Task: estimate the LAK with a full core hole on r2SCAN geometries result for an O atom (of a hydroxyl; neighbours Zn at 1.99 Å (which has 4 O), Zn at 2.04 Å (6 O), In at 2.15 Å (6 O); H at 1.007 Å; 1.01 Å from the defect) at interstitial H (charge +1; as a hydroxyl; nearest metals Zn at 2.3 Å, Zn at 2.3 Å, Zn at 2.6 Å, Zn at 2.6 Å and In at 2.8 Å) in amorphous InGaZnO4 (1 eV broadening, energy scale calibrated to ZnO's measured peak) (remark: such values missed their lab check; a learned potential made the glass).
Answer: onset of the O K-edge absorption (where the cross-section reaches 0.25 Mb) 533.45 eV, centroid of the O K-edge absorption (over 528 to 548 eV) 540.10 eV, peak energy of the O K-edge absorption (1st of 5 peaks) 535.3 eV, peak energy of the O K-edge absorption (2nd of 5 peaks) 537.5 eV, peak energy of the O K-edge absorption (3rd of 5 peaks) 539.5 eV and peak energy of the O K-edge absorption (4th of 5 peaks) 541.0 eV